Simulation summary

N substituting for O in alpha-quartz SiO2 [P3221] (1 in 18) was studied in PBEsol, where its substitution energy E_sub equals 5.3 eV.

The point defect Se_Cl in TlCl (thallium chloride) [Cmcm] (site fraction 1/12) was studied in LDA (remark: doubtful: it includes the strain energy of another functional's geometry), where its substitution energy E_sub equals 2.7 eV.

The point defect Si_Nb in NbZrO4 (niobium zirconium oxide) [P-4m2] ((001)-oriented, in-plane biaxial strain of -2.4%, 1 of 4 sites doped) was studied in PBEsol (remark: doubtful), where its substitution energy E_sub equals -1.0 eV.

The point defect P_Se in WMoSe2Te2 [P-6m2] (site fraction 1/8) was studied in LDA (remark: doubtful: it includes the strain energy of another functional's geometry), where its substitution energy E_sub equals 1.0 eV.

The point defect Nb_Ge (5-fold site) in GeO2 [C2/m] (site fraction 1/12) was studied in r²SCAN (remark: doubtful: it includes the strain energy of another functional's geometry), where its substitution energy E_sub equals -2.4 eV.

Mn substituting for Cu in Cu2O [Pn-3m] (1 in 32) was studied in r²SCAN, where its substitution energy E_sub equals -0.5 eV.

Within PET-OMAD-S (machine-learned potential), the point defect P_C in anti-CdI2-type Ta2C (site fraction 1/9) is found to have a substitution energy E_sub of 1.5 eV.

The point defect F_O (3-fold site) in MgZnGe2O6 [R3] (site fraction 1/24) was studied in r²SCAN+D3(BJ)-ATM (remark: doubtful: it includes the strain energy of another functional's geometry), where its substitution energy E_sub equals 1.7 eV.

Br substituting for Se (site 1 of 2) in Ge2SSe3 [C2] (under +2% of biaxial strain in the (100) plane ({001} on the underlying tetragonal axes), 1 in 18) was studied in PET-OMat-S (machine-learned potential), where its substitution energy E_sub equals 0.1 eV.

Within r²SCAN, the point defect P_C in Si3C [P-4m2] (site fraction 1/8) is found to have a substitution energy E_sub of -1.0 eV.

The point defect Br_Te in InTe (indium telluride) [I4/mcm] ((001)-oriented, in-plane biaxial strain of +1%, 1 of 16 sites doped) was studied in PBE (remark: doubtful: it includes the strain energy of another functional's geometry), where its substitution energy E_sub equals -0.2 eV.

Within PET-OMAD-S (machine-learned potential), Cd substituting for Al in InAlSb2 [R3m] (1 in 7) is found to have a substitution energy E_sub of 0.4 eV.